Simulation summary

Crystal & System & Theory & Remark & Harmonic frequency [1/cm] \\
\hline
α-cristobalite SiO2(101) with 4.9 single silanols per nm² & band of the Si-O stretch of OH bonded to Hf and Si (mixed with the motion of the slab's own bonds; one mode per cell) at the reacting site after the step O-HfCl3* + H2O → O-HfCl2(OH)* + HCl (earlier: HfCl4 binds at O-H and loses Cl as HCl), 1.6 nm² cell & r²SCAN+rVV10 & such values missed their lab check in r2SCAN+rVV10; the product may have lower forms & 836 \\